First-principles data

MoSe2: monolayer MoSe2 with 1 F, 1 Mo and 1 O added, and 1 Se removed, structure ef604a
functional: r2SCAN
total energy change from the initial state: -0.54 eV

Au2ZrCl6 (space group I4/m)
functional: r2SCAN+rVV10
heat of formation: -1.22 eV atom⁻¹